First-principles data

| Compound | Space group | System | expt. | Theory | Remark | Electron affinity [eV] |
|---|---|---|---|---|---|---|
| TaHfVO6 | P42nm | (100) surface, 4.7 Å film | - | HSE06 hybrid DFT | - | 3.5 |
| GaInAs2 | - | (110) film, about 8 Å thick, with Sb for the outermost As | - | MS0 | - | 3.8 |
| Hg2Cd3SeTe4 | R3m | (11-20) surface, 9.1 Å film | - | PBEsol+D3(BJ) | - | 4.1 |
| post-perovskite magnesium metagermanate | - | (110) surface, 10.8 Å film | - | HISS+SOC | - | 3.1 |
| UO3 | P212121 | (100) surface, 5.2 Å film | - | DFT (PBEsol) | - | 5.8 |
| potassium trifluorostannate(II) | R-3 | (10-11) surface, 5.3 Å film | - | DFT (PBEsol) | - | 1.5 |
| ZnSr2GeN | P21/m | (010) surface, 3.8 Å film | - | HISS | - | 1.7 |
| Ga2InTeSe2 | Cm | sheet, 1 layer | - | HSE06+D3(BJ) | doubtful | 3.7 |
| BiYO4 | C2/c | (010) surface, 11.0 Å film | - | r²SCAN+D3(BJ) | - | 5.9 |
| MoSSe | Pmmn | sheet, 4 layers | - | DFT-LDA | - | 4.5 |
| BeZn4S5 | R3m | (11-20) surface, 3.7 Å film | - | HSE06 hybrid DFT | - | 2.7 |
| Cd2Mg2STe3 | Cm | (010) surface, 6.7 Å film | - | r²SCAN+D4 | - | 3.4 |
| PuBr3-type neodymium bromide | - | sheet, 2 layers | - | HSE03 | - | 5.0 |
| scheelite-type scandium vanadate | - | (001) surface, 13.2 Å film | - | DFT-LDA | - | 5.7 |
| Cd5SSe4 | Immm | (100) surface, 7.9 Å film | - | DFT (PBEsol) | - | 5.0 |
| zinc selenide | P42/mnm | (001) surface, 12.0 Å film | ZnSe (cubic, F-43m): electron affinity = 4.09 eV | DFT (PBEsol) | - | 3.9 |
| ZrBrCl | R3m | sheet, 2 layers | - | rVV10 | doubtful | 3.7 |
| SnGeSSe | P21/m | sheet, 1 layer | - | r²SCAN+rVV10 | - | 3.8 |
| Zn2OSe | I-42d | (110) surface, 7.2 Å film | - | r2SCAN meta-GGA | - | 4.1 |
| NiGeO3 | R-3 | (0001) surface, 18.2 Å film | - | vdW-DF-cx | - | 4.5 |
| NaCsPo | P4/nmm | (100) surface, 5.4 Å film | - | DFT (PBEsol) | - | 1.5 |
| GeBiTe3 | P-31m | sheet, 4 layers | - | rMS-RPBEl | - | 4.2 |
| thallium gallium diselenide | I4/mcm | (100) surface, 4.0 Å film | - | MS1 | - | 4.7 |
| HgAg2GeSe3Te | Cm | (010) surface, 4.2 Å film | - | MS0 | - | 4.0 |
| HgCu2SiSSe3 | Cm | (010) surface, 8.0 Å film | - | HSE06 hybrid DFT | - | 4.3 |
| stannite-type HgCu2GeS4 | - | (100) surface, 10.9 Å film | - | HSE12 | - | 6.4 |
| PtS2Cl2 | C2/m | sheet, 1 layer | - | r²SCAN+D3(BJ) | - | 6.2 |
| strontium pyrovanadate | - | (110) film, about 12 Å thick (on the ordered crystal's own axes) | - | HSE06 hybrid DFT | - | 2.2 |
| Nb3AsP2 | Fdd2 | (010) surface, 14.3 Å film | - | BEEF-vdW | - | 4.2 |
| CdBe2Se3 | Fdd2 | (010) surface, 5.8 Å film | - | r2SCAN meta-GGA | - | 3.2 |
| HgRbF2Br | P21/m | (010) surface, 4.8 Å film | - | HSE12s | - | 2.9 |
| RbAgO2 | C2/c | (100) surface, 16.3 Å film | - | HISS | - | 4.0 |